Computed values

According to LAK on r2SCAN geometries, an O atom (bonded to 1 In and 3 Ga; to 3 Ga without the defect; 2.62 Å from the defect) at an O vacancy holding two H (charge +2; as one H on metal and a hydroxyl; the missing O was bonded to 2 In, 1 Ga and 1 Zn; nearest metals Zn at 1.8 Å, Ga at 1.9 Å, In at 2.8 Å, In at 2.8 Å and In at 3.2 Å) in amorphous phase of In-Ga-Zn-O with 3:2:1 cation stoichiometry (remark: such values missed their lab check; a learned potential made the glass; the sign means little, as η is near 1) has a C_Q (e²qQ/h) of ¹⁷O of 3.66 MHz. According to LAK on r2SCAN geometries, an O atom (bonded to 3 In and 1 Ga; 2.80 Å from the defect) at an O vacancy (charge 0; the missing O was bonded to 3 In and 1 Ga; nearest metals In at 1.5 Å, In at 2.4 Å, Ga at 2.5 Å, In at 2.6 Å and In at 2.8 Å) in amorphous indium gallium oxide with an atomic In:Ga ratio of 3:1 (remark: such values missed their lab check; a learned potential made the glass; it may ionize in a larger cell; includes a lasting rearrangement of the glass; the sign means little, as η is near 1) has a C_Q (e²qQ/h) of ¹⁷O of -2.74 MHz. At the HSE06 on r2SCAN geometries level, an O atom (bonded to 3 Ga; 3.51 Å from the defect) at an O vacancy (charge 0; the missing O was bonded to 1 In and 2 Ga; nearest metals Ga at 1.5 Å, In at 1.9 Å, Ga at 2.4 Å, Ga at 3.3 Å and Ga at 3.7 Å) in amorphous phase of In-Ga-Zn-O with 2:3:1 cation stoichiometry (remark: such values missed their lab check; a learned potential made the glass) shows a C_Q (e²qQ/h) of ¹⁷O of 5.30 MHz. According to r²SCAN, an O atom (bonded to 1 Ga and 2 Zn; 3.44 Å from the defect) at interstitial H (charge +1; as a hydroxyl; nearest metals Ga at 2.4 Å, Zn at 2.4 Å, Zn at 2.5 Å, Zn at 2.9 Å and Zn at 3.0 Å) in amorphous gallium zinc oxide with an atomic Ga:Zn ratio of 1:2 (remark: such values missed their lab check; a learned potential made the glass; includes a lasting rearrangement of the glass) has a C_Q (e²qQ/h) of ¹⁷O of 5.12 MHz and an asymmetry parameter η of the electric field gradient tensor of 0.82. At the HSE06 on r2SCAN geometries level, an O atom (bonded to 1 In and 3 Zn; 3.35 Å from the defect) at interstitial H (charge +1; as a hydroxyl; nearest metals In at 2.5 Å, In at 2.6 Å, Zn at 2.6 Å, In at 2.7 Å and Zn at 2.7 Å) in amorphous phase of In-Ga-Zn-O with 5:1:3 cation stoichiometry (remark: such values missed their lab check; a learned potential made the glass) shows a C_Q (e²qQ/h) of ¹⁷O of 2.96 MHz. At the LAK on r2SCAN geometries level, an O atom (bonded to 1 In and 3 Zn; 3.75 Å from the defect) at an O vacancy with one H 4.0 Å away (charge -1; as H on metal; the missing O was bonded to 4 Zn; the metals nearest to the vacant site are In at 1.9 Å, Zn at 2.0 Å, Zn at 2.0 Å, Zn at 2.0 Å and In at 3.2 Å) in amorphous indium zinc oxide with an atomic In:Zn ratio of 1:5 (remark: such values missed their lab check; a learned potential made the glass; it may ionize in a larger cell; metals trap two of the electrons, and in HSE06 such forms are almost never as stable as charge +1) shows a C_Q (e²qQ/h) of ¹⁷O of 2.73 MHz. At the r²SCAN level, an O atom (bonded to 3 Ga; 3.62 Å from the defect) at interstitial H (charge +1; as a hydroxyl; nearest metals Ga at 2.3 Å, In at 2.4 Å, Ga at 2.5 Å, In at 2.7 Å and Ga at 2.8 Å) in amorphous indium gallium oxide with an atomic In:Ga ratio of 1:5 (remark: such values missed their lab check; a learned potential made the glass; the sign means little, as η is near 1) shows a C_Q (e²qQ/h) of ¹⁷O of 5.00 MHz and an asymmetry parameter η of the electric field gradient tensor of 0.97. At the HSE06 on r2SCAN geometries level, an O atom (bonded to 2 Ga and 1 Zn; 2.75 Å from the defect) (the lower in coupling of 2 such) at an O vacancy (charge 0; the missing O was bonded to 3 Ga; nearest metals Ga at 1.4 Å, Ga at 1.6 Å, Ga at 2.0 Å, Zn at 3.4 Å and Ga at 3.5 Å) in amorphous Ga-Zn oxide (Ga:Zn = 2:1) (remark: such values missed their lab check; a learned potential made the glass) shows a C_Q (e²qQ/h) of ¹⁷O of 4.99 MHz.